Computed values

| Formula | Space group | System | Functional | Remark | Result |
|---|---|---|---|---|---|
| (001)-oriented Cs4CaF5 surface | I4/m | 9.0 Å film | r2SCAN+SOC | - | surface energy σ 0.22 J m⁻² |
| CoCu2Al | - | (11-20) thin film, about 8 Å thick, with Sn for the outermost Al | HSE06 | - | net magnetic moment μ 0.43 μ_B/atom |
| FeCo4Ni4 | I4/mmm | - | rev-vdW-DF2 | doubtful: it includes the strain energy of another functional's geometry | ΔHf -0.01 eV per atom |
| Sr2TeH2 | I4/mmm | (100) surface, 12.3 Å film | HSE06 | doubtful: it includes the strain energy of another functional's geometry | surface energy σ 0.85 J m⁻² |
| (110)-oriented GeSiC surface | I41md | 7.1 Å film | r2SCAN+SOC | doubtful: it includes the strain energy of another functional's geometry | surface energy σ 1.34 J m⁻² |
| Na5NpO6 | C2/m | neutral Na vacancy (VNa) (site 2 of 3), 36-atom cell, from the pure elements | PBEsol | - | E_f 3.82 eV |
| Ti3In | Fm-3m | - | v2-sregTM | - | N(E) within ~0.2 eV of EF 1.107 states/eV per atom; ⟨vF⟩ 2.199 10⁵ m/s; spin polarization ratio near the Fermi energy -18.18 %; maximum spin magnetic moment on a single atom 1.115 Bohr magnetons |
| (110)-oriented Al2GeTe surface | I-42d | 14.8 Å film | r2SCAN | - | conduction band minimum below the vacuum level 4.30 eV |
| SrCaMgP2 | Cmc21 | - | PET-OMat-S (machine-learned potential) | - | bulk modulus K 44 GPa |
| MgO | Fm-3m | Be substituting for Mg, 1 in 27 | HSE06 | - | unit-cell parameter a 4.193 Å; average of the 6 shortest interatomic distances from the doping site 2.109 Å; relative variation of the volume per atom -0.461 % |
| HfZrTa2Se8 | C2/m | two-dimensional structure, 2 layers | r2SCAN+D3(BJ) | - | energy of cleavage 0.44 J m⁻² |
| ZrCo3Si2 | P6/mmm | - | r2SCAN | - | N(E) within ~0.4 eV of EF 0.561 states/eV per atom |
| ZrSn2S4Se2 | C2/m | two-dimensional structure, 1 layer | rVV10 | - | conduction band minimum below the vacuum level 5.85 eV |
| Zr3As2 | Pnma | - | PBEsol | - | N(E) within ~0.4 eV of EF 0.543 states/eV per atom |
| (101)-oriented Ba3Y2O6 surface | I4/mmm | 4.3 Å film | PBEsol | - | ionisation energy 4.00 eV |
| BaLaAu4 | I-4m2 | - | r2SCAN | - | N(E) within ~0.4 eV of EF 0.497 states/eV per atom |
| purple plague (gold dialuminide) | Fm-3m | Zn on the Al site (ZnAl), 1 in 16 | HSE06 | - | N(E) within ~0.4 eV of EF 0.261 states/eV per atom |
| LaNi6Cu6 | C2/m | - | r2SCAN | - | unit-cell parameter a 9.588 Å; b lattice parameter 8.339 Å; c-axis length 4.714 Å |
| Na16Ba6N | Im-3m | neutral H interstitial, 46-atom cell | vdW-DF-cx | - | N(E) within ~0.4 eV of EF 0.710 states/eV per atom |
| TiVAl2 | - | (100) film, about 8 Å thick ({110} on the underlying tetragonal axes) | HSE06 | - | E_vac − EF 4.26 eV |
| (11-20)-oriented BeZn2Te3 surface | P3m1 | 4.2 Å film | HSE06 | - | ionisation energy 6.04 eV |
| Sr3NiAl3Ge2 | P31m | neutral Ge vacancy (VGe), 27-atom cell | r2SCAN | - | average outward movement of the atoms coordinating the defect site 0.022 Å; largest displacement of a host atom 0.278 Å |
| Fe6CoNi | P4/mmm | - | HSE06 | - | calculated electronic band gap 0.00 eV |
| dibismuth tritelluride (Bi2Te3) | - | Cl on the Te site (ClTe) (site 2 of 3) in a sheet, 1 in 18 | PBEsol | doubtful | E_vac − EF 4.15 eV |